Calculated properties

Within r2SCAN+rVV10, Mn4Se3Br2 (space group P-3m1) is found to have a mass density of 4.72 g/cc, an energy above the convex hull of competing phases of 168 meV/atom and a cohesive energy of 3.63 eV atom⁻¹.
Within r²SCAN, HgIn4Ge4Si5As6 (space group Pmn21) is found to have a mass density of 5.16 g/cc, an energy above the convex hull of competing phases of 83 meV/atom, a cohesive energy of 3.40 eV atom⁻¹ and a total density of states (TDOS) at EF of 0.04 per eV per atom.
AuLu3O36Ta12 (space group Pm) was studied in r2SCANh, where its enthalpy of formation equals -3.07 eV atom⁻¹.
Within r²SCAN, the (1 1 1) CuFePt2 surface (space group P4/mmm) (remark: on (111), nearest to Pt) is found to have an Ea(H2(g) dissociative adsorption, r2SCAN) of 0.02 eV and a r²SCAN transition state energy for dissociative chemisorption of H2 of 0.02 eV.
Cs3S4Ta (space group Pnma) was studied in r2SCAN+rVV10, where its enthalpy of formation equals -1.55 eV atom⁻¹.
Al on Zn's site in ZnBe4S5 (space group P21) was studied in r2SCAN, against HSE06's band edges, where its EC − ED equals 0.92 eV, its acceptor CTL w.r.t. VBM equals 3.90 eV and its energy separation between the deepest defect level and the nearest band edge equals 0.92 eV.
Within HSE, CaSc2HfTe6 (space group C2/m) is found to have a computed band gap of 0.98 eV.
Within r²SCAN, Hf2Si4Ta3 (space group Pnma) is found to have a B0 of 195 GPa.
Within GGA-PBEsol, AuBaCu4La4 (space group Cmcm) is found to have an enthalpy of formation of -0.20 eV atom⁻¹.
Within HSE, β-Al2TiO5 (space group Cmcm) is found to have a computed band gap of 4.84 eV.
the (11-20) AuIn3Rh surface (space group P3m1) was studied in learned potential, on a structure that it relaxed and DFT didn't, where its MLIP adsorption energy of CO at the MLIP-relaxed geometry, without DFT relaxation equals -1.33 eV.
the (1 1 0) N6Si2Sr5 surface (space group C2/c) was studied in r²SCAN, where its E_surf equals 0.95 J/m².
Co2Mn4O11 (space group P-1) was studied in r2SCAN+U, where its B0 equals 216 GPa.
Within HSE, Cu2La2SeTe3 (space group P2_1) is found to have a computed band gap of 1.12 eV.
Within HSE, ordered Ba0.5Sr0.5O (space group P4/mmm) is found to have an average volume per atom of 19.3 A^3/atom.
the (1 1 0) LaMn2Ni3 surface (space group Cmmm) was studied in r²SCAN, where its E_surf equals 1.52 J/m².
Within r²SCAN, SiTaW2 (space group P4/nmm) is found to have a computed band gap of 0.00 eV.
Al23B8N32Sn (space group P1) was studied in r²SCAN, where its magnetization M equals 0.00 Bohr magnetons per atom.
Within GGA-PBEsol, the (1 1 2) IrPt3Si2 surface (space group P-4m2) is found to have a WF of 5.15 eV.
thenardite-type disilver sulfate was studied in r²SCAN, where its enthalpy of formation equals -0.96 eV atom⁻¹. Experiment gives Ag2SO4 (Fddd) a formation enthalpy of -715 kJ/mol (orthorhombic, 298 K).
Within r2SCAN+U, MoO3V (space group R-3) is found to have a B0 of 210 GPa.
Within r²SCAN, Cu3NaO12Re4 (space group Im-3) (remark: the magnetic order is undecided) is found to have a maximum local magnetic moment of 1.09 μ_B, a magnetization of 0.11 T, an unsigned degree of spin polarisation at EF of 100 % and a ferromagnetic stabilization energy relative to the lowest competing magnetic order of -138.3 meV per magnetic atom.
Within r²SCAN, Al23Mo5Ti4 (space group P4/mmm) is found to have a mass density of 4.40 g/cc, an energy above the convex hull of competing phases of 53 meV/atom, a cohesive energy of 4.40 eV atom⁻¹ and a total density of states (TDOS) at EF of 0.20 per eV per atom.
N5SrZr4 (space group C2/m) was studied in a learned potential, Reuss's bound at 300 K, on a structure that the potential relaxed and DFT didn't, where its Reuss bulk modulus at room temperature from a machine-learning interatomic potential equals 206.9 GPa.